Simulation summary

- clean Ta(110), C atom (in C2H6Ga; bonded to 3 H and Ga) of the adsorbed product of the step GaMe3 → GaMe2* + Me*, θ = 0.81 nm⁻²: PBEsol ΔSCF on r2SCAN+rVV10 geometries (remark: its lab check passed, but had no case like this; the product may have lower forms) C 1s core-level binding energy relative to E_F (calibrated against one experimental peak) 283.67 eV